{"formula": "Zn2Cd5Se3Te4", "sg": "No. 160", "xc": "GGA-PBEsol", "C33 [GPa]": 81.42, "C44 [GPa]": 14.32, "Poisson's ratio νH in the Hill approximation": 0.343, "longitudinal acoustic velocity (polycrystalline average) [km s⁻¹]": 3.501, "transverse sound velocity vt of the polycrystalline aggregate [km s⁻¹]": 1.711, "Debye temperature from elastic constants [K]": 184.6}
{"formula": "SnIn3Pt4", "sg": "No. 139", "xc": "GGA-PBEsol", "C33 [GPa]": 163.3, "C44 [GPa]": 27.62, "Poisson's ratio νH in the Hill approximation": 0.452, "longitudinal acoustic velocity (polycrystalline average) [km s⁻¹]": 3.474, "transverse sound velocity vt of the polycrystalline aggregate [km s⁻¹]": 1.026, "Debye temperature from elastic constants [K]": 133.6}